First-principles data

compound, space group, functional, result
Zr2HfTaC2N2, "C2/m, #12", DFT-r2SCAN, formation energy per atom -1.4 eV atom⁻¹
PtCo4Ni3, "Pmm2, #25", SevenNet-0 (machine-learned potential), volume 12 Å³/atom